Simulation summary

| compound | symmetry | system | theory | remark | result |
|---|---|---|---|---|---|
| As3Be2PSn2 | #5 | - | MACE-MPA-0 (machine-learned potential) | - | formation enthalpy -0.2 eV atom⁻¹ |
| Cu8NiPt | #83 | (001) biaxial strain, ε = -0.8% | EAM (force field) | - | volume 12 A^3/atom |
| NaInRuH6 | P312 | - | GGA-PBEsol | - | incompressibility 42 GPa |
| Pt2Ni4AlGe5 | I4/mmm | - | GGA-PBEsol | - | incompressibility 158 GPa |
| CdO4Sn3 | #38 | - | r²SCAN+rVV10 | - | frequency of the lowest Γ-point optical mode (negative values denote imaginary frequencies) 74.41 cm^-1 |
| CuNiRhZr | #47 | - | r2SCAN meta-GGA | - | formation enthalpy -0.5 eV atom⁻¹ |
| BaMnOS | #11 | (010) biaxial strain, ε = +2% | PBEsol+U | - | magnetization M 0.0 μB/atom |
| Ru3AuAl4 | Pmmm | - | r²SCAN+SOC | - | volume 14 A^3/atom |
| O6Os2Sr | #162 | - | SevenNet-l3i5 (machine-learned potential) | - | C44 26.20 GPa; isotropic Poisson ratio (VRH) 0.341; v_L (polycrystal) 4.085 km/s; transverse elastic wave velocity in the polycrystal 2.005 km/s; Debye temperature from elastic constants 275.6 K |
| CsO2Tl | #160 | - | PET-OMAD-S (machine-learned potential) | without LO-TO splitting | highest phonon wavenumber at q = 0 (without LO–TO splitting) 399 cm^-1 |
| Na2MgSnSe4 | I-4 | - | rMGGAC | - | average electron effective mass 0.40 mₑ |
| InN4ScY2 | #139 | 6 GPa | DD-RSH-CAM | - | calculated energy band gap 1.6 eV |